| crystal | space group | system | functional | remark | result |
|---|---|---|---|---|---|
| cubic O$_3$PbV | - | - | DFT (PBEsol) | - | density of states within about 0.2 eV of the Fermi level 0.362 states/eV per atom; spin polarisation near the Fermi level 17.00 % |
| orthorhombic Ag$_2$Cr | Cmcm | - | DFT (r2SCAN) | not the ground state | density of states within about 0.2 eV of the Fermi level 0.428 states/eV per atom; spin polarisation near the Fermi level 12.87 %; largest spin moment on one atom 4.052 μB |
| tetragonal NiRu$_3$ | P4/mmm | - | vdW-DF-cx | - | density of states within about 0.2 eV of the Fermi level 1.344 states/eV per atom; mean Fermi velocity 3.875 10⁵ m/s |
| tetragonal Al$_4$HfIr$_5$ | P4/mmm | under uniaxial strain of +2.25% in the [001] direction, other dimensions fixed | DFT-LDA | - | density of states within about 0.2 eV of the Fermi level 0.228 states/eV per atom |
| orthorhombic CoMo$_4$Ta | Cmmm | - | DFT (r2SCAN) | - | density of states within about 0.2 eV of the Fermi level 0.757 states/eV per atom; spin polarisation near the Fermi level 10.76 %; largest spin moment on one atom 1.933 μB |
| hexagonal Al$_6$MnSn$_2$ | P$\bar{6}$2m | - | DFT (r2SCAN) | - | density of states within about 0.2 eV of the Fermi level 0.307 states/eV per atom; spin polarisation near the Fermi level -17.50 %; largest spin moment on one atom 1.167 μB; orbital moment of the most magnetic element 0.017 μB |
| orthorhombic MgPd$_2$Zr | Cmmm | (100)-plane biaxial strain: +4.5% | DFT (PBEsol) | - | density of states within about 0.2 eV of the Fermi level 0.746 states/eV per atom; energy relative to the unstrained cell 27.28 meV/atom; mean in-plane stress, positive in tension 5.231 GPa |
| monoclinic AuCu$_4$Sn | C2 | - | HSE12s | - | density of states within about 0.2 eV of the Fermi level 0.206 states/eV per atom |